Compound	Space group	System	Method	Remark	Result
cubic Ag4Ta3NbO12	Im-3m, no. 229	-	PBEsol	-	mean electronic relative permittivity 6.962; long-wavelength refractive index (mean over directions) 2.639; birefringence (extraordinary less ordinary index) 0.000
Zr2TiGa2	P4/mbm	(100) surface, 7.0 Å film	PBEsol+DMFT	-	largest lasting moment of a d shell in the paramagnet 0.676 μB; largest instantaneous moment of a d shell 1.735 μB; mass enhancement of the quasiparticles 1.251
tetragonal RhCo2Ni	P4mm, no. 99	-	HSE06	-	density of states within about 0.2 eV of the Fermi level 0.476 states/eV per atom; spin polarisation near the Fermi level -52.91 %; largest spin moment on one atom 2.139 μB
cubic Mg6GaO8	Fm-3m, no. 225	neutral interstitial Mg, 30-site supercell, all Δμ = 0 relative to the elemental phases	r²SCAN-L	doubtful: it includes the strain energy of another functional's geometry	formation energy -8.0 eV
Sn5Ge3Si4	Pm	neutral Si-on-Sn antisite (site 5 of 5), 24-atom cell	r²SCAN+rVV10	-	density of states within about 0.4 eV of the Fermi level 0.070 states/eV per atom
tetragonal Zn2OS	I-42d, no. 122	(1 1 0) slab, 7.0 Å thick	HSE06	-	surface energy 0.6 J/m2
rhombohedral CdCN2	R-3m, no. 166	C-site Ge, sublattice concentration 1/16	HSE06	doubtful: it includes the strain energy of another functional's geometry	substitution energy 3.3 eV
CsNa2As	Pmmn	Li substituting for Na, 1 in 16	SCAN+rVV10	doubtful: it includes the strain energy of another functional's geometry	substitution energy -0.2 eV
tetragonal ReSSe	I-4m2, no. 119	S-site N, sublattice concentration 1/8	r2SCAN	doubtful	net spin moment of the cell 0.332 μB; largest spin moment on one atom 0.051 μB
orthorhombic Ga3NPAs	Imm2, no. 44	(1 0 0) slab, 3.7 Å thick	PBEsol	-	surface energy 0.6 J/m2
monoclinic H2Cu3O2F4	P21/c, no. 14	O-site N, sublattice concentration 1/8	r2SCAN	not the ground state	lattice constant a 5.488 Å; lattice constant b 4.810 Å; lattice constant c 9.812 Å; mean distance from the doped site to its nearest neighbour 1.025 Å; change in volume per atom -0.238 %
orthorhombic CuSe	Cmcm, no. 63	Se-site P (4-fold site), sublattice concentration 1/18	LDA	doubtful: it includes the strain energy of another functional's geometry	substitution energy 0.5 eV
orthorhombic PdNiCuSn	Pmmm, no. 47	-	r2SCAN	-	lattice constant a 3.764 Å; lattice constant b 3.777 Å; lattice constant c 3.988 Å
monoclinic In2Ga2S5Se	C2, no. 5	(1 0 0) slab, 18.6 Å thick	HSE06	-	mean distance to the nearest neighbour 2.318 Å; distance between the film's outermost nuclei 19.93 Å; shortest distance between two atoms 2.189 Å
Y4InSnC2	P-6m2	Si substituting for In, 1 in 4	PBEsol	doubtful	substitution energy 0.2 eV
InSbO3	R-3	sheet, 2 layers	r²SCAN+D3(BJ)	-	electron effective mass 1.27 m_e
BeAg2GeSe4	I-4	-	PBEsol	-	computed widest gap near the Fermi level 0.569 eV; computed gap between filled and empty levels 0.569 eV
Ag2In	-	(101) film, about 8 Å thick ({610} on the underlying cubic axes), with Bi for the outermost In	WC	-	work function 4.1 eV
orthorhombic Co3Ga2Ge	Cmmm, no. 65	Ge-site As, sublattice concentration 1/4	r2SCAN	-	density of states within about 0.4 eV of the Fermi level 0.357 states/eV per atom; spin polarisation near the Fermi level 18.29 %; net spin moment of the cell 8.232 μB; largest spin moment on one atom 0.776 μB
tetragonal LaSc3Zn4	P4/mmm, no. 123	neutral Sc vacancy defect (site 2 of 3), supercell of 32 atoms	r2SCAN	doubtful: the result may have an error that comes from the set-up or the analysis	mean outward shift of the defect site's first shell of neighbours -0.006 Å
MnAu2Zn	Fm-3m	(110) surface, 6.6 Å film	r2SCAN	-	magnetic moment 1.1 μB/atom
rhombohedral NbGaF6	R-3, no. 148	neutral F vacancy defect, 32-site supercell, all Δμ = 0 relative to the elemental phases	SevenNet-l3i5 (machine-learned potential)	doubtful	formation energy 4.3 eV
tetragonal Sc2Cu2Bi	P4/mbm, no. 127	(1 0 1) slab, 5.0 Å thick	r²SCAN+SOC	-	work function 3.3 eV
La5GeSi2	Fmmm	neutral Si-on-Ge antisite, 32-atom cell, from the pure elements	r2SCAN	-	formation energy 0.3 eV
monoclinic Pd3Te3Se	Cm, no. 8	-	r²SCAN+D3(BJ)	-	formation energy -0.3 eV/atom
Mo2SeTe3	P2/m	sheet, 4 layers	HSE12	-	computed band gap 1.3 eV
monoclinic NaTaOCl4	C2/m, no. 12	-	optB88-vdW	without LO-TO splitting	highest zone-center phonon 490 cm-1
Ti4O5	I4/m	Cd substituting for Ti, 6.25% Cd	GFN1-xTB (tight binding)	-	density of states within about 0.4 eV of the Fermi level 1.787 states/eV per atom
triclinic Mg5Rh4Ga2	P-1, no. 2	(0 0 1) slab, 22.4 Å thick	r²SCAN+D3(BJ)-ATM+SOC	-	work function 4.4 eV
monoclinic V10Mn	C2/m, no. 12	(0 0 1) slab, 9.7 Å thick	r²SCAN+rVV10	-	computed band gap 0.0 eV
orthorhombic InAlP2	Aem2, no. 39	In-site Cd (site 1 of 2), sublattice concentration 1/8	r2SCAN	doubtful	substitution energy 1.3 eV
monoclinic Ir2Ni8Zn	C2/m, no. 12	(1 0 0) slab, 12.2 Å thick	optB88-vdW	-	density of states within about 0.2 eV of the Fermi level 1.655 states/eV per atom; spin polarisation near the Fermi level -19.03 %; largest spin moment on one atom 0.718 μB